Simulation summary

formula & case & theory & remark & reactant adsorption energy (negative if bound) [eV] & overall reaction energy, from separated reactants to separated products [eV] & reaction energy to the adsorbed product state, referenced to the separated reactants, before desorption [eV] & energy of desorption of the gaseous product [eV] \\
\hline
Si(001)-(2×1):Cl at an in-plane strain of +1.5% & reaction SiH4(g) + Cl* → H* + SiH3Cl(g) (exchange with a surface group; the two bonds swap partners) at a surface Si atom, 2.44 nm² supercell & RPBE//r2SCAN+rVV10 & not checked against measurements & 0.08 & -0.16 & 0.74 & -0.90 \\